First-principles data

r2SCAN+U gives NiIrSbO6 (P42nm) a ratio of bulk to shear moduli (K/G) of 2.08, a longitudinal sound velocity of 6.66 km s⁻¹, a transverse sound velocity of 3.60 km s⁻¹, a mean sound velocity vm of 4.02 km s⁻¹, a Debye temperature θD of 541 K and a lower limit of lattice thermal conductivity of 1.6 W/m·K.